Computed values

[optB88-vdW on rev-vdW-DF2 geometries] hydroxylated wurtzite ZnO(0001), with 5.6 bridging OH per nm², ordered monolayer of the silanetriol C12H28O3Si (O-H* + R-Si(OH)3 → O-Si(OH)2R* + H2O, R = dodecyl), 3.7 × 10¹⁴ molecules/cm², 2 per cell (remark: this kind of calculation missed its lab check; the polar slab has an unscreened field; such changes were mostly too negative; the silanes aren't cross-linked; protons moved, so the layer isn't quite the equation's product; includes a rearrangement of the surface): WF shift vs. uncoated substrate (flat-band vacuum-level step) = 1.70 eV